DFT results

| compound | space group | system | functional | N(E) within ~0.2 eV of E_F [states/eV per atom] |
|---|---|---|---|---|
| tetragonal MgPt2Al | P4/mmm | (110) slab, d_slab = 4.1 Å | r²SCAN+SOC | 0.442 |